Q: What does r²SCAN+rVV10 give for a surface Ru atom (bonded to 6 Al and 4 Ru, and to Cl of the adsorbate; 0.1 Å above the adsorbate-free surface's top heavy atom; one of 3 alike) beside reacted GeCl4 (split into ClGe (on Ru) and 3 × Cl (on Al and Ru)) on pristine RuAl (110) facet (at a coverage of 1.00/nm²) (remark: other products may be lower)?
A: The shortest bond length Ru-Al is 2.51 Å, the longest bond length Ru-Al is 2.68 Å, the shortest bond length Ru-Ru is 2.91 Å, the longest bond length Ru-Ru is 3.02 Å and the bond length Ru-Cl (to the adsorbate) is 2.45 Å.